fluorinated (1̄11) surface of monoclinic ZrO₂ with 18.0 F atoms per nm², reaction Zr(OCH3)3* + F* + CH3OH(g) → Zr(OCH3)4* + HF(g) at a top Zr atom (originally bonded to 6 F; already out on the surface, 6.4 Å from its lattice site), for a reconstructed variant of the surface, lateral cell area 1.33 nm²; ωB97M-V//r²SCAN+rVV10 (remark: not checked against measurements; includes a rearrangement of the surface; the surface has many rebuilt forms, and lower ones may exist; the surface is metastable, as it has a lower form); reaction energy of ligand uptake 0.24 eV
LaF₃ (0001), ligand transfer F* + Al(CH3)3 → CH3* + AlF(CH3)2, which hands CH3 to a top La atom (originally bonded to 9 F; already with 1 CH3 in place of as many F), surface unit cell of 1.33 nm²; rev-vdW-DF2//r²SCAN+rVV10 (remark: not checked against measurements); adsorption energy before reaction (negative if bound) -1.21 eV; reaction energy from the separated reactants to the adsorbed products, before desorption 0.03 eV